compound & space group & functional & result \\
\hline
CaAg3Al5 & Cmcm & r2SCAN & unscreened plasma energy of free electrons 4.00 eV; least unscreened plasma energy over polarisations 3.30 eV; lowest plasmon 12.34 eV; plasmonic quality −ε1/ε2 at 633 nm 0.26; sunlight absorbed by an opaque piece 35 %; daylight through a 10 nm film 16 % \\
Ti4Fe3Co & Pmmm, no. 47 & r2SCAN & unscreened plasma energy of free electrons 4.21 eV; least unscreened plasma energy over polarisations 3.97 eV; lowest plasmon 15.91 eV; sunlight absorbed by an opaque piece 45 %; daylight through a 10 nm film 18 %; width of hyperbolic range 0.00 eV \\